When an O atom (bonded to 2 Ga and 1 Zn; 3.72 Å from the defect) at interstitial H (charge -1; as H on metal; nearest metals Zn at 1.6 Å, Zn at 1.8 Å, In at 2.7 Å, Zn at 3.2 Å and Zn at 3.6 Å) in melt-quenched amorphous InGaZnO<sub>4</sub> (quench rate 270 K/ps) is calculated with DFT (r2SCAN) (remark: not checked against measurements; a learned potential made the glass; the structure isn't a minimum in HSE06; usually not the lowest form at this charge; without the cell's charged background, about 0.2 eV higher per unit of positive charge; with the core hole its sign may differ), the O 1s binding energy shift without final-state effects, relative to the O average in the defect-free film is -0.06 eV and the change in the atom's initial-state O 1s binding energy on introducing the defect is 0.01 eV.